NbSi (Cmcm) by r2SCAN meta-GGA -> phonon-limited resistivity at room temperature along the most conductive direction (r2SCAN, with any spin-orbit correction) 23.97 μΩ cm